β-NaMnO₂
functional: derived from the RPA on the spins' coupling (on r²SCAN+U's orbitals)
RPA stabilisation of the most favourable antiparallel state with respect to the ferromagnet: 73 meV per magnetic atom

Rb2TcCl6 in Fm-3m
functional: derived from the RPA on the spins' coupling (on r²SCAN+U's orbitals)
RPA stabilisation of the most favourable antiparallel state with respect to the ferromagnet: 5 meV per magnetic atom

MgV₃O₇ in Pnma, #62
functional: derived from the RPA on the spins' coupling (on r²SCAN+U's orbitals)
remark: too small to rank the orders
RPA stabilisation of the most favourable antiparallel state with respect to the ferromagnet: 2.6 meV per magnetic atom

ordered W₀.₅Mo₀.₅O₂ in Cmmm, #65
functional: derived from the RPA on the spins' coupling (on r²SCAN+U's orbitals)
RPA stabilisation of the most favourable antiparallel state with respect to the ferromagnet: -6.1 meV per magnetic atom

schafarzikite-type NiSb₂O₄
functional: derived from the RPA on the spins' coupling (on r²SCAN+U's orbitals)
remark: too small to rank the orders
RPA stabilisation of the most favourable antiparallel state with respect to the ferromagnet: 4.7 meV per magnetic atom

murdochite-type Ni₆MnO₈
functional: derived from the RPA on the spins' coupling (on r²SCAN+U's orbitals)
RPA stabilisation of the most favourable antiparallel state with respect to the ferromagnet: 95 meV per magnetic atom

VB2O4 in C2/c
functional: derived from the RPA on the spins' coupling (on r²SCAN+U's orbitals)
RPA stabilisation of the most favourable antiparallel state with respect to the ferromagnet: 270 meV per magnetic atom

K₂MnO₃ in Cmcm, #63
functional: derived from the RPA on the spins' coupling (on r²SCAN+U's orbitals)
RPA stabilisation of the most favourable antiparallel state with respect to the ferromagnet: 27 meV per magnetic atom

Y3VO6 in Cmc21
functional: derived from the RPA on the spins' coupling (on r²SCAN+U's orbitals)
remark: too small to rank the orders
RPA stabilisation of the most favourable antiparallel state with respect to the ferromagnet: -0.1 meV per magnetic atom

CrCl2F in Immm
functional: derived from the RPA on the spins' coupling (on r²SCAN+U's orbitals)
RPA stabilisation of the most favourable antiparallel state with respect to the ferromagnet: 20 meV per magnetic atom

Zn₂Fe₂OTe₃ in P4̄m2, #115
functional: derived from the RPA on the spins' coupling (on r²SCAN+U's orbitals)
RPA stabilisation of the most favourable antiparallel state with respect to the ferromagnet: 149 meV per magnetic atom

Mn5(TeO3)4Cl2 in P21/c
functional: derived from the RPA on the spins' coupling (on r²SCAN+U's orbitals)
RPA stabilisation of the most favourable antiparallel state with respect to the ferromagnet: 13 meV per magnetic atom

MnSn(BO3)2 in R-3
functional: derived from the RPA on the spins' coupling (on r²SCAN+U's orbitals)
remark: too small to rank the orders
RPA stabilisation of the most favourable antiparallel state with respect to the ferromagnet: 0.0 meV per magnetic atom

CuMg9O10 in C2/m
functional: derived from the RPA on the spins' coupling (on r²SCAN+U's orbitals)
RPA stabilisation of the most favourable antiparallel state with respect to the ferromagnet: -0.6 meV per magnetic atom

CaLaCrTiO₆ in Pc, #7
functional: derived from the RPA on the spins' coupling (on r²SCAN+U's orbitals)
RPA stabilisation of the most favourable antiparallel state with respect to the ferromagnet: 8.4 meV per magnetic atom

Ba3Fe2O6 in I4/mmm
functional: derived from the RPA on the spins' coupling (on r²SCAN+U's orbitals)
RPA stabilisation of the most favourable antiparallel state with respect to the ferromagnet: 154 meV per magnetic atom

Li₂CrF₆ in P2₁/c, #14
functional: derived from the RPA on the spins' coupling (on r²SCAN+U's orbitals)
remark: too small to rank the orders
RPA stabilisation of the most favourable antiparallel state with respect to the ferromagnet: 0.0 meV per magnetic atom

AgCoPO₄ in P1̄, #2
functional: derived from the RPA on the spins' coupling (on r²SCAN+U's orbitals)
remark: too small to rank the orders
RPA stabilisation of the most favourable antiparallel state with respect to the ferromagnet: 2.4 meV per magnetic atom

YMn₃Al₄O₁₂ in Im3̄, #204
functional: derived from the RPA on the spins' coupling (on r²SCAN+U's orbitals)
RPA stabilisation of the most favourable antiparallel state with respect to the ferromagnet: 12 meV per magnetic atom

Fe₃H₉S₂O₁₅ in P1, #1
functional: derived from the RPA on the spins' coupling (on r²SCAN+U's orbitals)
RPA stabilisation of the most favourable antiparallel state with respect to the ferromagnet: 64 meV per magnetic atom

rocksalt MnO in Fm3̄m, #225
functional: derived from the RPA on the spins' coupling (on r²SCAN+U's orbitals)
RPA stabilisation of the most favourable antiparallel state with respect to the ferromagnet: 69 meV per magnetic atom

Fe₉O₁₀ in P1̄, #2
functional: derived from the RPA on the spins' coupling (on r²SCAN+U's orbitals)
RPA stabilisation of the most favourable antiparallel state with respect to the ferromagnet: 39 meV per magnetic atom

cobalt bloom (Co₃(AsO₄)₂·8H₂O)
functional: derived from the RPA on the spins' coupling (on r²SCAN+U's orbitals)
remark: too small to rank the orders
RPA stabilisation of the most favourable antiparallel state with respect to the ferromagnet: 1 meV per magnetic atom

Fe₂P₂O₇ in P2₁/c, #14
functional: derived from the RPA on the spins' coupling (on r²SCAN+U's orbitals)
remark: too small to rank the orders
RPA stabilisation of the most favourable antiparallel state with respect to the ferromagnet: 2 meV per magnetic atom